DFT results

[PET-OMAD-S (machine-learned potential)] Sc2RuPt (P4/mmm), +3% biaxial strain in the (100) plane, other dimensions held: strain energy = 28.21 meV/atom, direction-averaged in-plane stress σip (positive for tension) = 8.588 GPa
[DD-r2SCANH] Pb2Sn2STe2Se (Pm): calculated band-gap energy = 1.10 eV